When the reaction Rh(MeCp)(chd)* → Rh(MeCp)* + chd* on Rh(211) precovered with 7.9 NH per nm² (1.78 nm² cell, chd: 1,3-cyclohexadiene) is calculated with r2SCAN+rVV10//rev-vdW-DF2 (remark: the same calculation in rev-vdW-DF2 missed its lab check on clean surfaces' barriers; DFT didn't follow the whole path; the slab's lower magnetic state isn't used; it binds differently on the clean surface; the clean surface's value is doubtful), the ΔE_a,app (covered − clean), with gas-phase reference states is 4.00 eV. When the elementary step H2O2(ad) → OOH(ad) + H(ad) on acac-modified Mo(110) (ligand density 2.3 nm⁻²) (1.75 nm² cell, acac: acetylacetonate) is calculated with optB88-vdW//rev-vdW-DF2 (remark: the same calculation in rev-vdW-DF2 missed its lab check on clean surfaces' barriers; the layer has a lower arrangement that the search missed; only an estimate, as no saddle converged; a reactant or product has no intact minimum; the clean surface's cell may differ in width; the clean surface's value is doubtful), the ΔE_a,app (covered − clean), with gas-phase reference states is 0.50 eV. When the reaction SiH(CH3)3* → Si(CH3)3* + H* on Ir(111) precovered with 3.1 acac per nm² (1.61 nm² cell, acac: acetylacetonate) is calculated with r2SCAN+rVV10//rev-vdW-DF2 (remark: the same calculation in rev-vdW-DF2 missed its lab check on clean surfaces' barriers; the layer has a lower arrangement that the search missed; the barrier may be too high, as the path starts above the reactants' lowest state; the layer rearranges into a higher form than its reference, and a lower one may exist; the search may have missed a lower arrangement of the layer; the clean surface's value is doubtful; the clean surface's cell may differ in width), the ΔE_a,app (covered − clean), with gas-phase reference states is 0.78 eV. We ran RPBE//rev-vdW-DF2 on the reaction Ru(dmpd)2* → Ru(dmpd)* + dmpd* on Ru(0001) precovered with 7.5 O per nm² (1.59 nm² cell, dmpd: 2,4-dimethylpentadienyl) (remark: the barrier may be far too high, as the path may not begin at the reactant's lowest pose; the clean surface's value is doubtful; DFT didn't follow the whole path; the saddle is mainly another motion than the bond's breaking; it binds differently on the clean surface) and found that its ΔE_a,app (covered − clean), with gas-phase reference states is 1.46 eV.